First-principles data

Q: What does MACE-MPA-0 (machine-learned potential) give for a (100)-oriented surface of tetragonal Hg2Sr3 (P4/mbm) (thickness t = 4.6 Å)?
A: The surface energy per unit area is 0.43 J/m².

Task: estimate the rev-vdW-DF2 result for hexagonal In2TeSe (P6_3mc).
Answer: elastic tensor component C44 7.50 GPa and Poisson's ratio (Voigt–Reuss–Hill average) 0.275